Computed values

HSE06 hybrid DFT gives Ti [P6/mmm] (-0.75% uniaxial strain along [0001]) (remark: without LO-TO splitting) a highest Γ-point phonon frequency of 253 cm-1.

DFT (PBEsol) predicts that Sc4PdNi2Cu [R-3m] (biaxial ε∥ = -0.5%, (10-10) plane) has an average volume per atom of 16 Å³/atom.

AM05 gives Mg2SiGeP4 [I-4] an average electron effective mass of 0.56 m₀.

PET-OMAD-S (machine-learned potential) predicts that ordered CdAs1.25P0.75 [P2] has a bulk modulus B0 of 44 GPa.

PET-OMat-S (machine-learned potential) gives ordered SrRu2Si1.5Ge0.5 [Amm2] an E_form of -0.6 eV/atom.

BLYP predicts that rhombohedral KNbO3 [R3m] (+4.5% shear strain between [11-20] and [1-100]) has an energy relative to the unstrained structure of 5.337 meV per atom and a shear component of the stress tensor of 2.750 GPa.

DFT (PBEsol) gives ordered MgS0.75Te0.25 [R3m] a computed E_gap of 1.1 eV.

HSE06 hybrid DFT gives ordered Cd0.6Zn0.4S0.2Te0.8 [Cm] a computed E_gap of 1.6 eV.

PBEsol+D3(BJ)+SOC predicts that CsGaPH [P3m1] has a directional harmonic mean hole mass ⟨1/mh*⟩⁻¹ of 0.554 m₀.

SG4 predicts that CdSnSb2 [I-42d] has a frequency of the lowest Γ-point optical mode (negative values denote imaginary frequencies) of 27.07 cm-1.

HSE06+D3(BJ) predicts that ordered Sn0.75Si0.25STe [P1] (remark: doubtful) has a directional harmonic mean hole mass ⟨1/mh*⟩⁻¹ of 1.334 m₀.

DFT (PBEsol) predicts that ZnTlAlS3Te [P1] (remark: doubtful) has a static k value of 15.

DFT-LDA predicts that MoAs2 [Pa-3] (remark: doubtful: it includes the strain energy of another functional's geometry) has an E_form of 0.5 eV/atom.

DFT (PBEsol) predicts that zinc-blende AlP [F-43m] (+1% biaxial strain in the (110) plane) has an average volume per atom of 21 Å³/atom.

PET-OMAD-S (machine-learned potential) predicts that hexagonal K3Bi [P63/mmc] (remark: without LO-TO splitting) has a highest Γ-point phonon frequency of 123 cm-1.

HSE06 hybrid DFT predicts that K4Na2AsBi [P-6m2] has a frequency of the lowest Γ-point optical mode (negative values denote imaginary frequencies) of 42.29 cm-1.